When monoclinic LuPo6Rb3Sc2 (C2/m) is calculated with r²SCAN, the ΔH_f is -1.24 eV per atom.